{"compound": "Ca2CoO3", "space_group": "Immm", "method": "PBEsol+SOC", "magnetic moment [μB/atom]": 0.23}